{"formula": "KSr4P2I3", "sg": "P-3m1, No. 164", "xc": "r²SCAN", "shear modulus [GPa]": 17, "Young's modulus [GPa]": 42}
{"formula": "alpha-quartz-type GaAsO4", "sg": "P3121", "xc": "r2SCAN+rVV10", "shear modulus [GPa]": 23, "Young's modulus [GPa]": 57}
{"formula": "Co2Si-type distrontium germanide", "xc": "r²SCAN", "shear modulus [GPa]": 18, "Young's modulus [GPa]": 45}
{"formula": "RaLa2SnOS", "sg": "P4/nmm, No. 129", "xc": "r2SCAN+rVV10", "shear modulus [GPa]": 28, "Young's modulus [GPa]": 73}
{"formula": "Mg3Zn7Te2O16", "sg": "C2221, No. 20", "xc": "r²SCAN", "shear modulus [GPa]": 63, "Young's modulus [GPa]": 166}
{"formula": "K2Th3As3S2", "sg": "I4/mmm, No. 139", "xc": "r2SCAN+rVV10", "shear modulus [GPa]": 28, "Young's modulus [GPa]": 74}
{"formula": "Pd2Se", "sg": "Pnma, No. 62", "xc": "r²SCAN", "shear modulus [GPa]": 16, "Young's modulus [GPa]": 46}
{"formula": "Li2Cu2SiTe3Se", "sg": "Pnma, No. 62", "xc": "r²SCAN", "shear modulus [GPa]": 20, "Young's modulus [GPa]": 51}
{"formula": "MnSc2Se2S2", "sg": "Cm, No. 8", "xc": "r²SCAN", "shear modulus [GPa]": 34, "Young's modulus [GPa]": 86}
{"formula": "Hf2CP", "sg": "P63/mmc", "xc": "r²SCAN", "shear modulus [GPa]": 138, "Young's modulus [GPa]": 334}
{"formula": "LiMo3Re3Te8", "sg": "P1, No. 1", "xc": "r2SCAN+rVV10", "shear modulus [GPa]": 24, "Young's modulus [GPa]": 63}
{"formula": "Sn(PO4)F", "sg": "C2/c, No. 15", "xc": "r²SCAN", "shear modulus [GPa]": 36, "Young's modulus [GPa]": 93}